formula  symmetry  case  method  remark  result
VAu₇  I4/mmm  -  GGA-PBEsol  -  magnetic moment 0.32 Bohr magnetons per atom
MgK₂SiSe₄  I4̄2m  -  HSE06  -  theoretical min. direct gap 2.619 eV; orientationally averaged effective hole mass (harmonic average) 1.231 m_e
RuCuZn2  Fm-3m  -  GGA-PBEsol  -  cell volume per atom 12.8 Å³ per atom
BaFePtP₂  F222  uniaxially strained by -1.5% along [110]  GGA-PBEsol  -  cell volume per atom 18.9 Å³ per atom
TiTa2Mo  P42/mmc  -  GGA-PBEsol  -  cell volume per atom 16.6 Å³ per atom
FeSbSe  P21/c  -2.4% biaxial strain in the (001) plane  HSE06  -  cell volume per atom 16.9 Å³ per atom
Cd₂LaPt  Cmcm  -  GGA-PBEsol  -  B_0 87 GPa
CsAg₂Br₃  Cmcm  -  rSCAN  -  theoretical band gap E_g 2.63 eV
LaGa₂Sb  P4/mmm  -  SevenNet-l3i5 (machine-learned potential)  without LO-TO splitting  ω_max(Γ) 114 cm-1
Co₂Ni₃Pt₅Cu₆  P1  ordered, space group P1, 62% unlike pairs  r²SCAN  -  E_f -0.05 eV/atom
Hf₃Ta₂SbN₆  P3m1  -  r²SCAN  -  E_f -1.23 eV/atom
Lu₂ZnNi₂  Immm  uniaxially strained by -1.5% along [100]  HISS  -  density of states within about 0.2 eV of the Fermi energy 0.441 states/eV per atom; strain energy E_s 1.204 meV/atom; stress along the uniaxial loading direction (positive for tension) -1.473 GPa
Pb₂Ti₂O₅  P4/mmm  -  SevenNet-l3i5 (machine-learned potential)  -  frequency of the lowest Γ-point optical mode (negative values denote imaginary frequencies) -95.58 cm-1
ScPd₂Ga₄  R3̄m  -  HSE06  -  density of states within about 0.2 eV of the Fermi energy 0.270 states/eV per atom; G_Hill 34.90 GPa; Hill Young's modulus E_H 94.55 GPa; single-crystal elastic constant C11 178.7 GPa; single-crystal elastic constant C12 93.90 GPa; single-crystal elastic constant C13 70.37 GPa
AgCu  R3̄m  -  MEAM (force field)  -  B_0 133 GPa
NaMnPO5  P-1  -  GGA-PBEsol  doubtful  orientationally averaged effective hole mass (harmonic average) 1.332 m_e
Mg₂Y₃Al  P3̄m1  -  SevenNet-l3i5 (machine-learned potential)  -  E_f -0.24 eV/atom
y-Y₂Si₂O₇  -  +2.25% [001]/[010] shear strain  HSE06  -  theoretical band gap E_g 7.07 eV
Ti₂Fe  I4/mmm  biaxial ε_∥ = +1.5%, (110) plane  r²SCAN  -  unit-cell edge length a 2.976 angstrom; lattice parameter c 9.682 angstrom; ρ_calc 5.873 g/cc; average nearest-neighbor distance 2.539 angstrom; shortest Fe nearest-neighbour distance 2.539 angstrom; maximum first-shell bond length around iron 2.590 angstrom
Sn₂Zr₂O  P4/mmm  -  r²SCAN  -  cell volume per atom 19.9 Å³ per atom
Ba₂FeNbO₆  Fm3̄m  -  LAK  -  maximum local spin moment 4.160 μB
KLiNb₂Se₆  R3  -  HSE06  -  theoretical band gap E_g 1.22 eV
MoGaOF₂  P4/mmm  -  vdW-DF-cx  -  theoretical band gap E_g 0.00 eV
Mg₂SbP₃  Cmc2₁  -  r²SCAN  -  cell volume per atom 24.9 Å³ per atom
TiPtIn  P6₃/mmc  -  GGA-PBEsol  -  cell volume per atom 17.0 Å³ per atom
Pt4Cd3Al  I4/mmm  -  SevenNet-0 (machine-learned potential)  without LO-TO splitting  ω_max(Γ) 234 cm-1
Mn₂HfTeO₈  Cmmm  (001)-layered antiferromagnetic order  HSE06  -  theoretical min. direct gap 2.864 eV; maximum local spin moment 3.768 μB
Mo₄GaPbC₂  P6̄m2  -  GGA-PBEsol  -  cell volume per atom 14.1 Å³ per atom
Mn4C  Pm-3m  -  GGA-PBEsol  doubtful  frequency of the lowest Γ-point optical mode (negative values denote imaginary frequencies) 165.8 cm-1
Zr₄Se₃S  C2  -  r²SCAN  -  B_0 131 GPa
BaCoSeSO₈  Cm  parallel spins  LDA  -  magnetic moment 0.25 Bohr magnetons per atom
AgCuAl  Imma  -  r²SCAN  -  E_f -0.11 eV/atom